Computed values

Calculations on an Au-for-Be substitution in cubic BeCd3Te4 [P-43m, cubic] (1 in 4) with mBJ yield a calculated largest energy gap near the Fermi level of 1.745 eV and a calculated energy of the lowest unoccupied state relative to the highest occupied state of 0.000 eV.
Calculations on a Ti-for-Sn substitution in stannite Ag2ZnSnS4 (1 in 4) with LDA yield a substitution energy E_sub of -2.50 eV.
With optB88-vdW, we obtain for a (110) film of MgAgBi (about 12 Å thick, with Cu for the outermost Ag) a DOS within ~0.2 eV of E_F of 0.151 states/eV per atom.
With r2SCAN+rVV10, we obtain for CoPSe [Pbca] a volume of 14.6 Å³ per atom.
Calculations on a C-for-Si substitution (next to 4 Mo, 2 Si and 4 Ti) in monoclinic Ti4Mo2Si5 [C2/c, monoclinic] (1 in 20) with PET-OMAD-S (machine-learned potential) yield a substitution energy E_sub of 3.24 eV.
Calculations on orthorhombic Ir2Pt [Cmcm, orthorhombic] with HLE17 yield a DOS within ~0.2 eV of E_F of 1.408 states/eV per atom.
Calculations on Cu2In2Se3S [C2] with r2SCAN+D3(BJ) yield a formation energy referenced to the I-42d phases of CuInSe2 and CuInS2 of 1.630 meV atom⁻¹.
Calculations on triclinic Sr2Ni [P-1, triclinic] with vdW-DF2 yield a DOS within ~0.4 eV of E_F of 0.968 states/eV per atom.
Calculations on a Ru-for-Ga substitution in beta-GaSe [P63/mmc, hexagonal] (1 in 16) with HSE06+D3(BJ) (remark: doubtful: the k-mesh, or the interpolation on it, may be too coarse) yield a net spin magnetic moment per cell of 0.500 μB and a maximum spin magnetic moment on a single atom of 0.464 μB.
Calculations on monoclinic Sn2Te5 [C2/m, monoclinic] with r2SCAN+rVV10+SOC (remark: doubtful: it includes the strain energy of another functional's geometry) yield an E_form of -0.08 eV per atom.
With HSE06, we obtain for a film, in (110) orientation, of Cs2Ga2As2O (about 8 Å thick (on the ordered crystal's own axes), with Tl for the outermost Cs) a calculated minimum vertical band gap of 2.095 eV.
Calculations on Cd substituting for Mg in MgZr2N3 [Pnma] (1 in 8) with PET-OMat-S (machine-learned potential) yield a substitution energy E_sub of 3.35 eV.
With PET-MAD-S 1.6 (machine-learned potential), we obtain for triclinic Al5Ga3N4P4 [P1, triclinic] a B_0 of 123 GPa.
Calculations on BaAu4As2 [C2/m] with r2SCAN+SOC yield an E_form of -0.39 eV per atom.
With BEEF-vdW, we obtain for triclinic PdSiGe2P2 [P1, triclinic] a DOS within ~0.4 eV of E_F of 0.169 states/eV per atom.
With BEEF-vdW, we obtain for a neutral H interstitial in WB4 [P63/mmc] (40-atom cell) a DOS within ~0.4 eV of E_F of 0.095 states/eV per atom.
With HSE06, we obtain for Se substituting for S in rock-salt YS [Fm-3m] (25% Se) a DOS within ~0.4 eV of E_F of 0.360 states/eV per atom.
With r2SCAN, we obtain for the (10-10) facet of rhombohedral MgPb3S4 [R-3m, rhombohedral] (5.8 Å film) an EA of 4.37 eV.
Calculations on a neutral Ga monovacancy in tetragonal MnCo2Ga4 [P4/mmm, tetragonal] (28-atom cell) with PBEsol yield an average outward displacement of the defect's nearest neighbors of -0.035 angstrom and a largest displacement magnitude among host-lattice atoms of 0.134 angstrom.
With HSEsol+SOC, we obtain for TaNi2Al [Fm-3m] a DOS within ~0.2 eV of E_F of 0.379 states/eV per atom and a mean Fermi speed of 5.097 10⁵ m/s.
With LDA, we obtain for Sb2ScAlO6 [R3m] (remark: doubtful: it includes the strain energy of another functional's geometry) a formation energy referenced to the R3m phases of SbAlO3 and SbScO3 of 10.21 meV atom⁻¹.
With PBEsol, we obtain for the (1 0 0) facet of tetragonal Co2PtNi [I4/mmm, tetragonal] (7.2 Å film) a DOS within ~0.2 eV of E_F of 1.361 states/eV per atom, a spin polarisation of the electronic states near the Fermi level of -69.89 % and a maximum spin magnetic moment on a single atom of 1.952 μB.
With rVV10, we obtain for a 2D sheet of monoclinic InTaOBr4 [C2, monoclinic] (1 layer) a calculated electronic band gap of 1.05 eV.
Calculations on the (0 1 0) facet of monoclinic CdZnSSe [Pm, monoclinic] (14.1 Å film) with MACE-MPA-0 (machine-learned potential) yield a surface formation energy of 0.24 J m⁻².